## rutile (titanium(IV) oxide), (110) surface plane, 9.9 Å film
DFT (PBE) results
mean distance to the nearest neighbour: 1.899 Å
distance between the film's outermost nuclei: 9.001 Å
shortest distance between two atoms: 1.837 Å

## (100) Zr6CN5 surface in C2/m, 4.8 Å film
DFT-LDA results
mean distance to the nearest neighbour: 2.209 Å
distance between the film's outermost nuclei: 3.064 Å
shortest distance between two atoms: 2.185 Å

## 6R-PbI2 in R-3m, sheet, 3 layers
PBE+D3(BJ) results
mean distance to the nearest neighbour: 3.241 Å
height between the outermost atoms: 17.91 Å
mean spacing of the layers: 7.057 Å

## tantalum niobium tungsten oxide TaNbW2O8 in Cmm2, (010) surface plane, 3.5 Å film
DFT (PBEsol) results
mean distance to the nearest neighbour: 1.947 Å
distance between the film's outermost nuclei: 2.617 Å
shortest distance between two atoms: 1.894 Å

## Fe2CoAg in Pmmm, (110) surface, 8.6 Å film
DFT (PBE) results
mean distance to the nearest neighbour: 2.475 Å
distance between the film's outermost nuclei: 6.998 Å
shortest distance between two atoms: 2.374 Å

## Ba4Sr intermetallic, film with its surfaces parallel to the (100) planes, about 11 Å thick ({210} on the underlying cubic axes), with Ca for the outermost Ba
DFT (PBEsol) results
mean distance to the nearest neighbour: 4.039 Å
height between the outermost atoms: 8.749 Å
distance from a replaced site to the nearest atom of the rest of the film: 3.884 Å

## tungsten molybdenum telluride WMoTe4 in Pmmn, 2D form, 1 layer
rVV10 results
mean distance to the nearest neighbour: 2.764 Å
height between the outermost atoms: 3.658 Å
lattice constant a: 3.592 Å
lattice constant b: 6.224 Å

## (11-20) NbHfCN surface in P3m1, 6.2 Å film
DFT (PBEsol) results
mean distance to the nearest neighbour: 2.093 Å
distance between the film's outermost nuclei: 4.629 Å
shortest distance between two atoms: 2.010 Å

## AgAlS2 in P3m1, (11-20) surface, 5.2 Å film
DFT (PBEsol) results
mean distance to the nearest neighbour: 2.329 Å
distance between the film's outermost nuclei: 3.799 Å
shortest distance between two atoms: 2.251 Å

## nickel mercury silicide Ni2HgSi in P4/mmm, (110) surface plane, 12.1 Å film
DFT (PBE) results
mean distance to the nearest neighbour: 2.444 Å
distance between the film's outermost nuclei: 10.97 Å
shortest distance between two atoms: 2.300 Å

## W2Mo3 in C2/m, (001) surface, 8.1 Å film
DFT (PBEsol) results
mean distance to the nearest neighbour: 2.569 Å
distance between the film's outermost nuclei: 6.979 Å
shortest distance between two atoms: 2.475 Å

## Co2AlBi intermetallic in P21, (001) surface plane, 10.0 Å film
DFT (PBE) results
mean distance to the nearest neighbour: 2.421 Å
distance between the film's outermost nuclei: 10.23 Å
shortest distance between two atoms: 2.271 Å

## (001) NbPS surface in Immm, 6.0 Å film
DFT (PBE) results
mean distance to the nearest neighbour: 2.452 Å
distance between the film's outermost nuclei: 4.809 Å
shortest distance between two atoms: 2.235 Å

## (110) chalcopyrite CGSe surface, 5.9 Å film
DFT (PBEsol) results
mean distance to the nearest neighbour: 2.360 Å
distance between the film's outermost nuclei: 4.543 Å
shortest distance between two atoms: 2.328 Å

## (11-20) Al2In3As2Sb3 surface in R3m, 8.9 Å film
DFT (PBE) results
mean distance to the nearest neighbour: 2.657 Å
distance between the film's outermost nuclei: 7.825 Å
shortest distance between two atoms: 2.450 Å

## Sc2TiSiO7 in Cm, (010) surface, 13.2 Å film
DFT (PBE) results
mean distance to the nearest neighbour: 1.788 Å
distance between the film's outermost nuclei: 12.14 Å
shortest distance between two atoms: 1.634 Å